Calculations on MoPd2 [Cmcm] with PBEsol+DMFT yield a largest long-lived d-shell local moment in the paramagnetic state of 0.136 μ_B, a largest instantaneous d-shell magnetic moment of 1.840 μ_B and a quasiparticle mass enhancement factor m*/mb of 1.138.